Computed values

With r2SCAN, we obtain for TlAuBr2Cl2 in C2/c a r2SCAN band gap before spin-orbit correction of 1.65 eV.
Calculations on PdRu2La4 in Fdd2, #43 with r2SCAN yield a density of states at the Fermi level of 0.61 per eV per atom.
Calculations on Nb2ZrGe in Cmcm, #63 with r2SCAN yield a single-crystal elastic constant C11 of 203 GPa, a single-crystal elastic constant C12 of 80.6 GPa, a single-crystal elastic constant C13 of 166 GPa, a single-crystal elastic constant C22 of 304 GPa, a single-crystal elastic constant C23 of 99.2 GPa and a single-crystal elastic constant C33 of 219 GPa.
Calculations on BiY6Sb2Se3 in C2/m, #12 with r2SCAN+rVV10 yield an unscreened intraband plasma energy of 3.96 eV, an unscreened plasma energy (minimum over polarisation directions) of 3.76 eV, a lowest plasmon excitation energy of 15.43 eV, an absorptance averaged over the solar spectrum in the opaque limit of 59 %, a T_vis of a 10 nm film of 52 % and a hyperbolic spectral bandwidth Δ(ħω) of 0.00 eV.
Calculations on boron diselenide (BSe2) in P2_1/c, #14 with r2SCAN+rVV10 yield a single-crystal elastic constant C44 of 4.9 GPa, a single-crystal elastic constant C55 of 5.8 GPa, a single-crystal elastic constant C66 of 11.6 GPa, a single-crystal elastic constant C15 of 1.6 GPa, a single-crystal elastic constant C25 of 0.7 GPa and a single-crystal elastic constant C35 of -0.2 GPa.
Calculations on In6Ag3Sr in P2_1/m, #11 with r2SCAN yield a NN Ag–In separation of 2.85 Å, a d_NN(In–In) of 3.00 Å and a NN Sr–In separation of 3.41 Å.
Calculations on In3Zn4MgLa2 in P-4m2, #115 with r2SCAN yield an average Bader volume per La atom of 25.2 Å^3, an average Bader volume per Mg atom of 8.1 Å^3, an average Bader volume per Zn atom of 22.3 Å^3 and an average Bader volume per In atom of 26.8 Å^3.
With r2SCAN, we obtain for GaZnAgCu in F-43m, #216 an optical absorption per unit volume of a small spherical particle in water between 400 and 700 nm of 11 μm²/μm³ and an optical absorption per unit volume of a small spherical particle in water between 700 and 1350 nm of 4.1 μm²/μm³.
Calculations on MnNb3 in Cmcm, #63 with r2SCAN yield a B_0 of 136 GPa.
Calculations on Sr3Bi2 in R-3c with r2SCAN+rVV10 yield a mean Bader charge on strontium atoms of 1.39 e and a mean Bader charge on bismuth atoms of -2.09 e.
With r2SCAN, we obtain for Pt2Sc in I4_1/amd, #141 an average Bader volume per Sc atom of 9.6 Å^3 and an average Bader volume per Pt atom of 19.7 Å^3.
Calculations on Rh5Ta in Cmmm, #65 with r2SCAN yield a calculated energy band gap of 0.00 eV.